First-principles data

The adsorbed product of the step TiCl2* → TiCl* + Cl* (earlier: TiCl4 dissociates at its bond to Cl, then the fragment gives Cl to the face) on adsorbate-free Mo (110) facet (coverage 0.89 per nm²) was studied in r²SCAN on r²SCAN+rVV10 geometries (remark: the product may have lower forms), where its work function after adsorption equals 4.12 eV. Within r²SCAN on r²SCAN+rVV10 geometries, reacted EtSH (split into C2H5S (on Rh) and H (on Rh)) on adsorbate-free Rh (111) facet (coverage 1.01 per nm²) (remark: other products may be lower) is found to have a work function after adsorption of 4.19 eV. Reacted HBr (split into Br (on Ti) and H (on Ti)) on pristine TiN(100) (coverage 0.86 per nm²) was studied in r²SCAN on r²SCAN+rVV10 geometries (remark: other products may be lower), where its work function after adsorption equals 4.20 eV. Within r²SCAN on r²SCAN+rVV10 geometries, reacted Cl2 (split into 2 × Cl (on Si)) on bare (010) surface of NiSi (space group Pnma, b < a and b < c) (coverage 0.89 per nm²) (remark: the thin slab distorts; the surface is metastable, as it has a lower form; other products may be lower) is found to have a work function after adsorption of 5.07 eV. Within r²SCAN on r²SCAN+rVV10 geometries, intact adsorbed MeNH2 on bare RuAl(110) (coverage 1.00 per nm²) is found to have a work function after adsorption of 3.81 eV. Within r²SCAN on r²SCAN+rVV10 geometries, intact adsorbed O2 on bare Ru(0001) (coverage 0.99 per nm²) (remark: at best metastable, as a reacted form is lower) is found to have a work function after adsorption of 5.31 eV. The adsorbed product of the step GaMe3 → GaMe2* + Me* on adsorbate-free Ir (111) facet (coverage 0.98 per nm²) was studied in r²SCAN on r²SCAN+rVV10 geometries (remark: the product may have lower forms), where its work function after adsorption equals 5.01 eV. Within r²SCAN on r²SCAN+rVV10 geometries, reacted SiMe2(NMe2)2 (split into C5H15N2Si (on W) and CH3 (on W)) on bare W(110) (coverage 0.88 per nm²) (remark: other products may be lower) is found to have a work function after adsorption of 3.61 eV. Within r²SCAN on r²SCAN+rVV10 geometries, reacted Br2 (split into 2 × Br (on Al and Ni)) on pristine NiAl(110) (coverage 1.08 per nm²) (remark: other products may be lower) is found to have a work function after adsorption of 4.61 eV. Reacted MoCl5 (split into Cl3Mo (on Co and Si), Cl (on Co and Si) and Cl (on Si)) on clean CoSi2(111) surface with Si–Co–Si trilayer termination (coverage 0.91 per nm²) was studied in r²SCAN on r²SCAN+rVV10 geometries (remark: other products may be lower), where its work function after adsorption equals 5.28 eV. Reacted HCl (split into Cl (on Ti) and H (on Si and Ti)) on clean C54-TiSi2(001) slab (coverage 0.64 per nm²) was studied in r²SCAN on r²SCAN+rVV10 geometries (remark: the thin slab distorts; the surface is metastable, as it has a lower form; includes a rearrangement of the slab; other products may be lower), where its work function after adsorption equals 4.34 eV.